First-principles data

* trigonal CsScMnCl6 (space group P312), constrained to the CsScMnBr6 lattice: DFT-LDA highest spin magnetic moment among all atomic sites 4.547 Bohr magnetons
* Pb4MnSe2Te3 (space group I4mm): r²SCAN+rVV10 (remark: not the ground state) highest spin magnetic moment among all atomic sites 4.587 Bohr magnetons